Computed values

## hydroxylated monoclinic HfO2(-111), with 2.3 terminal OH and 2.3 bridging OH per nm², surface Hf atom (bonded to 6 O; 2.1 Å below the adsorbate-free surface's top heavy atom) beside reacted Ta(NtBu)(NEt2)3 (turned into C16H40N4Ta (with H from the slab, on O)), coverage 0.57 per nm²
PBEsol ΔSCF on r2SCAN+rVV10 geometries results
remark: its lab check passed, but had no case like this; other products may be lower; less sure, as electrons probably drifted into a level that the hole pulls down; less sure for a transition metal in a compound
hafnium 4f7/2 core-electron binding energy shift (ΔCEBE) from the same level in the substrate: 0.08 eV

## aqueous cleavage of the Si-O bond of Si(OH)3-OB(OH)3⁻ (a cluster model of borosilicate glass) by F⁻ with NH4⁺, 3 further explicit waters, etchant at 1 mol/L, its parts already together, associative path
LC-ωPBE-D3(BJ)/SMD//B3LYP-D4 results
remark: this method missed its lab check; the change with temperature is unreliable
log10 of the per-bond transition state theory rate in s⁻¹ at 80 °C with 1 M preformed etchant complex: 3.0